Calculated properties

When the band of the O-H stretch of hydrogen-bonded OH bonded to Ga and In (one mode per cell) at the reacting site before the step O-ZrCl3* + H2O → O-ZrCl2(OH)* + HCl (earlier: ZrCl4 binds at O-H and loses Cl as HCl) on amorphous InGaZnO4 surface model (OH coverage = 6.9 nm⁻²) (1.2 nm² cell) is calculated with PBEsol (remark: not checked against measurements; one small patch, and a learned potential made the glass; other bonds also changed, which the equation doesn't show; rough, from few k-points), the infrared intensity (per cell, summed over both in-plane directions) is 2200 km/mol.
When the band of the umbrella of CH3 bonded to Pt (the lower in wavenumber of 2 such; 2 modes per cell) at the reacting site after the step Pt(MeCp)Me3 → C9H15Pt* + H* (Pt(MeCp)Me3 dissociates at a C-H bond of the ring's methyl) on Ru(0001) with 0.25 ML of O in hcp hollows, (2×2) (1.0 nm² cell) is calculated with r2SCAN+rVV10 (remark: not checked against measurements; the product may have lower forms), the infrared intensity (per cell, field normal to the surface) is 3.8 km/mol.
We ran r2SCAN+rVV10 on the band of the wag of SiH2 bonded to two Ge (one mode per cell) at the reacting site before the step SiH2* → Si* + H2(g) (bridging the two atoms of one dimer (Ge and Ge)) on otherwise hydrogen-covered silicon(001)-2×1 with a top layer of germanium (2.4 nm² cell) (remark: not checked against measurements) and found that its infrared intensity (per cell, field normal to the surface) is 0.0 km/mol.
When the band of the Si-O stretch of OH bonded to Si (mixed with the motion of the slab's own bonds; bend of OH bonded to Si; the 2nd highest in wavenumber of 3 such; 2 modes per cell) at the reacting site after the step O-H* + HfCl4 → O-HfCl3* + HCl on α-quartz SiO2(10-10) covered with vicinal silanols at a density of 7.6 nm⁻² (1.3 nm² cell) is calculated with rev-vdW-DF2 (remark: not checked against measurements; the product may have lower forms; less sure, as it couples to atoms that were held), the infrared intensity (per cell, field normal to the surface) is 95 km/mol.
We ran r2SCAN+rVV10 on the band of the O-H stretch of hydrogen-bonded OH bonded to Si (7 modes per cell) at the reacting site before the step O-H* + Hf(NMe2)4 → O-Hf(NMe2)3* + HNMe2 on 4H-SiC(0001) with 1 ML of OH atop the surface Si atoms (1.0 nm² cell) (remark: not checked against measurements; an idealized termination) and found that its infrared intensity (per cell, field normal to the surface) is 78 km/mol.
We ran rev-vdW-DF2 on the band of the rock of CH3 bonded to N (the highest in wavenumber of 3 such; 3 modes per cell) at the reacting site after the step N-H* + Hf(NMe2)4 → N-Hf(NMe2)3* + HNMe2 on β-Si3N4(10-10) with NH2 and NH coverages of 4.5 and 4.5 nm⁻² (1.3 nm² cell) (remark: not checked against measurements; the product may have lower forms) and found that its infrared intensity (per cell, field normal to the surface) is 23 km/mol.
When the band of the skeletal bend at C bonded to three C and Ru (the 3rd highest in wavenumber of 3 such; 2 modes per cell) at the reacting site after the step Ru(dmbd)(CO)3 → Ru(dmbd)(CO)2* + CO* (dmbd = 2,3-dimethylbutadiene) on clean W(110) (1.1 nm² cell) is calculated with PBEsol (remark: not checked against measurements; the product may have lower forms), the infrared intensity (per cell, field normal to the surface) is 1.4 km/mol.
When the band of the Zr-O stretch of OH bonded to Zr (one mode per cell) at the reacting site after the step O-HfCl3* + H2O → O-HfCl2(OH)* + HCl (earlier: HfCl4 binds at O-H and loses Cl as HCl) on hydroxylated monoclinic ZrO2(-111), with 4.5 bridging OH per nm² (1.3 nm² cell) is calculated with PBEsol (remark: not checked against measurements; the product may have lower forms; less sure, as it couples to atoms that were held; rough, from few k-points), the infrared intensity (per cell, summed over both in-plane directions) is 82 km/mol.
When the band of the bend of OH bonded to two Hf and Mo (the lower in wavenumber of 2 such; 2 modes per cell) at the reacting site after the step N-H* + MoO2Cl2 → N-MoO2Cl* + HCl on amine-functionalized monoclinic HfO2(001) (3.8 bridging NH2 per nm², 3.8 bridging OH per nm²) (1.1 nm² cell) is calculated with PBEsol (remark: not checked against measurements; the product may have lower forms; less sure, as it couples to atoms that were held; rough, from few k-points), the infrared intensity (per cell, summed over both in-plane directions) is 150 km/mol.
When the band of the rock of CH3 bonded to Si (mixed with the antisymmetric Si-C stretch of CH3 bonded to Si; the 3rd highest in wavenumber of 3 such; 2 modes per cell) at the reacting site before the step O-SiMe3* + AlMe3 → O-AlMe2* + SiMe4 (earlier: SiMe3(NMe2) binds at O-H and loses NMe2 as HNMe2) on hydroxylated α-Al2O3(0001), with 15.3 bridging OH per nm² (1.4 nm² cell) is calculated with PBEsol (remark: not checked against measurements; rough, from few k-points), the infrared intensity (per cell, summed over both in-plane directions) is 31 km/mol.
When the band of the N-H stretch of weakly hydrogen-bonded NH bonded to three Ga (one mode per cell) at the reacting site before the step N-H* + SiMe3(NMe2) → N-SiMe3* + HNMe2 on GaN(10-10) with NH2 and H coadsorbed one per site on all first-layer Ga and N atoms respectively (1.0 nm² cell) is calculated with rev-vdW-DF2 (remark: not checked against measurements), the infrared intensity (per cell, field normal to the surface) is 9.8 km/mol.
We ran PBEsol on the band of the rock of SiH2 bonded to C and Ge (mixed with the rock of CH3 bonded to Si; one mode per cell) at the reacting site after the step SiH3CH3(g) → SiH2CH3* + H* (at the two atoms of one dimer (bare Ge and bare Ge)) on bare Ge(001) slab with the (2×1) reconstruction (2.6 nm² cell) (remark: not checked against measurements; the product may have lower forms; rough, from few k-points) and found that its infrared intensity (per cell, summed over both in-plane directions) is 6.2 km/mol.
We ran rev-vdW-DF2 on the band of the skeletal bend at C bonded to Al and O (mixed with the skeletal bend at Al bonded to 9 Al and C; one mode per cell) at the reacting site after the step Ru(dmbd)(CO)3 → Ru(dmbd)(CO)2* + CO* (dmbd = 2,3-dimethylbutadiene) on clean Al(111) (1.1 nm² cell) (remark: not checked against measurements; the product may have lower forms) and found that its infrared intensity (per cell, field normal to the surface) is 0.2 km/mol.
When the band of the bend of GeH bonded to Ge and two Si (2 modes per cell) at the reacting site before the step O-H* + SiMe3(NMe2) → O-SiMe3* + HNMe2 on Si0.5Ge0.5(100), dimers OH-terminated on Si and H-terminated on Ge, alternating sides along the row (1.2 nm² cell) is calculated with PBEsol (remark: not checked against measurements; one random arrangement of the alloy), the infrared intensity (per cell, field normal to the surface) is 0.4 km/mol.